Computed values

- Ga4C2SSe (I-4), on the lattice of Al4C2SSe: PBEsol Debye temperature ΘD from the average sound velocity 448.4 K
- SrB2S4 (Cccm): PET-MAD-S 1.6 (machine-learned potential) Debye temperature ΘD from the average sound velocity 401.0 K
- PrSeCl (P4/nmm): r2SCAN Debye temperature ΘD from the average sound velocity 234.5 K
- Ga3MnSr (Pm-3m): r2SCAN Debye temperature ΘD from the average sound velocity 311.0 K
- InCo (Pm-3m): r2SCAN Debye temperature ΘD from the average sound velocity 352.1 K
- Ga2AgLiSe4 (I-4): PBEsol Debye temperature ΘD from the average sound velocity 220.7 K
- PoPBr (P3m1): r2SCAN+D3(BJ) Debye temperature ΘD from the average sound velocity 201.3 K
- ordered Si0.5Sn0.5 (P6_3mc): r2SCAN Debye temperature ΘD from the average sound velocity 337.2 K
- GaYCO (R-3m): PBEsol Debye temperature ΘD from the average sound velocity 573.9 K
- AlV2 (I4/mmm): PBEsol Debye temperature ΘD from the average sound velocity 598.3 K
- Ba4PbO5 (I4/m): PBEsol Debye temperature ΘD from the average sound velocity 285.9 K
- Rb2K2CdP2 (R-3m): r2SCAN Debye temperature ΘD from the average sound velocity 169.9 K
- SrSiF (R-3m): HSE06 Debye temperature ΘD from the average sound velocity 405.7 K
- Ti3C (Pnma): PBEsol Debye temperature ΘD from the average sound velocity 604.5 K
- dicesium pentasulfide (C2/m): PBEsol Debye temperature ΘD from the average sound velocity 179.8 K
- CoScBC (Pm), ordering with Pm symmetry, 100% of pairs unlike: MACE-MPA-0 (machine-learned potential) Debye temperature ΘD from the average sound velocity 635.8 K
- PbCo2Fe (Fm-3m): BEEF-vdW Debye temperature ΘD from the average sound velocity 270.0 K
- BiCuTe (C2/c): r2SCAN Debye temperature ΘD from the average sound velocity 154.0 K
- TiW5Ta (Fmm2): PBEsol Debye temperature ΘD from the average sound velocity 342.1 K
- Ta3SiC (Cmcm): r2SCAN Debye temperature ΘD from the average sound velocity 432.1 K
- V2WHfSi4 (Pmm2): PBEsol Debye temperature ΘD from the average sound velocity 346.5 K
- V3C (Pnma): PBEsol Debye temperature ΘD from the average sound velocity 567.9 K
- Si24H56BiI9N4 (P-1): PBEsol Debye temperature ΘD from the average sound velocity 111.7 K
- BiLuSr2O6 (C2/m): r2SCAN Debye temperature ΘD from the average sound velocity 407.4 K
- TiTa2O6 (Cm): MACE-MPA-0 (machine-learned potential) Debye temperature ΘD from the average sound velocity 453.0 K
- TaAg3SSe3 (R3m): PBEsol Debye temperature ΘD from the average sound velocity 162.1 K
- Sr2YScAg4Zn4 (C2/m): PBEsol Debye temperature ΘD from the average sound velocity 199.1 K
- Al5NPAs3 (Imm2): GFN1-xTB (tight binding) Debye temperature ΘD from the average sound velocity 358.0 K
- W2TaBC (Pmc2_1): PBEsol Debye temperature ΘD from the average sound velocity 398.6 K
- ZnHgMg2Te4 (R3m): PBEsol Debye temperature ΘD from the average sound velocity 170.9 K
- GaYCl6 (R-3), cell parameters taken from BiGaCl6: r2SCAN Debye temperature ΘD from the average sound velocity 283.8 K
- CaSF (C2/m): PBEsol Debye temperature ΘD from the average sound velocity 324.4 K